Computed values

At the PBE level, FePtSn2 [P-3m1, trigonal] shows a maximum local magnetic moment of 2.25 μB, a saturation magnetisation μ_0M_s of 0.00 T, an unsigned degree of spin polarisation at E_F of 0.0 % and an E(lowest non-FM order) − E(FM) of -44 meV per magnetic atom.
According to r²SCAN+rVV10, TlCrSe2 [R3m] (remark: the magnetic order is undecided) has a maximum local magnetic moment of 2.96 μB, a saturation magnetisation μ_0M_s of 0.38 T, an unsigned degree of spin polarisation at E_F of 75 % and an E(lowest non-FM order) − E(FM) of 3 meV per magnetic atom.
At the r²SCAN level, TlNiCl3 [P63/mmc] shows a maximum local magnetic moment of 1.58 μB, a saturation magnetisation μ_0M_s of 0.00 T and an E(lowest non-FM order) − E(FM) of -10 meV per magnetic atom.
According to r²SCAN, MoMn [Pm-3m] has a maximum local magnetic moment of 2.74 μB, a saturation magnetisation μ_0M_s of 0.58 T and an unsigned degree of spin polarisation at E_F of 49 %.